{"compound": "β-N₄Si₃", "system": "pair made of a H interstitial defect and Ge substituting for Si, charge 0, spin 1/2, about Cs symmetry, nucleus: N with 2 Si at 1.72 to 1.73 Å and 1 Ge at 1.88 Å, 1.88 Å from the atom with the most spin, mean of 2 alike", "method": "HSE06", "remark": "this charge is never the stable one", "spin-up minus spin-down p occupation in the atom's PAW sphere [electrons]": 0.050}
{"compound": "monoclinic HfO₂", "system": "W substituting for Hf, charge -2, spin 1, about C1 symmetry, nucleus: O with 2 Hf at 2.00 to 2.09 Å and 1 W at 2.03 Å, 2.03 Å from the atom with the most spin", "method": "HSE06", "remark": "this charge is never the stable one", "spin-up minus spin-down p occupation in the atom's PAW sphere [electrons]": 0.018}
{"compound": "wurtzite GaN", "space_group": "P63mc", "system": "vacancy of Ga, charge -1, spin 1, about Cs symmetry, nucleus: N with 3 Ga at 1.86 to 1.87 Å, 3.48 Å from the atom with the most spin, mean of 2 alike", "method": "HSE06", "spin-up minus spin-down p occupation in the atom's PAW sphere [electrons]": 0.046}
{"compound": "alpha-quartz SiO2", "space_group": "P3221", "system": "B on Si's site next to interstitial H, charge +1, spin 1/2, about C1 symmetry, nucleus: O with 1 B at 1.48 Å and 1 Si at 1.71 Å, with the most spin", "method": "HSE06", "remark": "HSE06, which gave the structure, may spread the hole too far", "spin-up minus spin-down p occupation in the atom's PAW sphere [electrons]": 0.506}
{"compound": "θ-Al₂O₃", "system": "oxygen–aluminum divacancy, charge -2, spin 1/2, on the Al site with 4 O at a mean 1.77 Å and the O site with 3 Al at a mean 1.83 Å, about Cs symmetry, nucleus: O with 4 Al at 1.80 to 2.06 Å, 1.93 Å from the atom with the most spin, mean of 2 alike", "method": "HSE06", "spin-up minus spin-down p occupation in the atom's PAW sphere [electrons]": 0.018}
{"compound": "wurtzite AlN", "system": "N interstitial, charge -2, spin 1/2, about Cs symmetry, nucleus: N with 3 Al at 1.77 to 1.92 Å, part of the defect, 2.08 Å from the atom with the most spin", "method": "HSE06", "remark": "this charge is never the stable one", "spin-up minus spin-down p occupation in the atom's PAW sphere [electrons]": 0.261}
{"compound": "tetragonal GeO₂", "system": "N substituting for O, charge +2, spin 1/2, about C1 symmetry, nucleus: O with 1 N at 1.41 Å and 3 Ge at 1.98 to 2.18 Å, 1.41 Å from the atom with the most spin", "method": "HSE06", "remark": "this charge is never the stable one", "spin-up minus spin-down p occupation in the atom's PAW sphere [electrons]": 0.036}
{"compound": "HfZrO4", "space_group": "Pc", "system": "Al on Zr's site, polar orthorhombic phase, Hf and Zr in alternate (001) planes, charge 0, spin 1/2, about C1 symmetry, nucleus: O with 1 Al at 1.97 Å, 1 Hf at 2.35 Å and 1 Zr at 2.47 Å, with the most spin", "method": "HSE06", "remark": "a lower, rearranged state exists", "spin-up minus spin-down p occupation in the atom's PAW sphere [electrons]": 0.670}
{"compound": "monoclinic O₂Zr", "system": "C interstitial defect, charge +3, spin 1/2, about C1 symmetry, nucleus: O with 1 C at 1.35 Å and 3 Zr at 2.25 to 2.43 Å, 1.35 Å from the atom with the most spin", "method": "HSE06", "remark": "this charge is never the stable one", "spin-up minus spin-down p occupation in the atom's PAW sphere [electrons]": 0.066}
{"compound": "HfSiO4", "space_group": "I41/amd", "system": "N on O's site, charge +3, spin 1, about C1 symmetry, nucleus: O with 1 N at 1.29 Å, 1 Si at 1.77 Å and 1 Hf at 2.68 Å, 1.29 Å from the atom with the most spin", "method": "HSE06", "remark": "this charge is never the stable one; a lower, rearranged state exists", "spin-up minus spin-down p occupation in the atom's PAW sphere [electrons]": 0.217}
{"compound": "sinoite (N₂OSi₂)", "system": "pair made of a Si vacancy and F substituting for O, charge -2, spin 1/2, about C1 symmetry, nucleus: N with 3 Si at 1.72 to 1.76 Å, 2.63 Å from the atom with the most spin", "method": "HSE06", "spin-up minus spin-down p occupation in the atom's PAW sphere [electrons]": 0.034}
{"compound": "β-Ga₂O₃", "space_group": "C2/m", "system": "pair made of a Ga vacancy and F substituting for O, charge 0, spin 1, on the Ga site with 4 O at a mean 1.84 Å and the O site with 3 Ga at a mean 1.91 Å, about C1 symmetry, nucleus: O with 2 Ga at 1.98 Å, with the most spin", "method": "HSE06", "spin-up minus spin-down p occupation in the atom's PAW sphere [electrons]": 0.737}
{"compound": "wurtzite ZnO", "space_group": "P63mc", "system": "Li on Zn's site next to a vacancy of Zn, charge -2, spin 1/2, about C1 symmetry, nucleus: O with 2 Zn at 1.97 Å and 1 Li at 1.98 Å, with the most spin", "method": "HSE06", "spin-up minus spin-down p occupation in the atom's PAW sphere [electrons]": 0.714}
{"compound": "rock-salt MgO", "system": "H interstitial defect, charge 0, spin 1/2, about Td symmetry, nucleus: O with 1 H at 1.93 Å and 6 Mg at 2.06 to 2.19 Å, 1.93 Å from the atom with the most spin, mean of 4 alike", "method": "HSE06", "remark": "this charge is never the stable one", "spin-up minus spin-down p occupation in the atom's PAW sphere [electrons]": 0.093}
{"compound": "antiferrodistortive O₃SrTi", "system": "titanium–oxygen divacancy, charge -1, spin 1/2, on the O site with 4 Sr and 2 Ti at a mean 2.49 Å, about C1 symmetry, nucleus: O with 1 Ti at 2.00 Å and 4 Sr at 2.49 to 3.06 Å, with the most spin", "method": "HSE06", "remark": "this charge is never the stable one; some of the distortion may be the host's own", "spin-up minus spin-down p occupation in the atom's PAW sphere [electrons]": 0.622}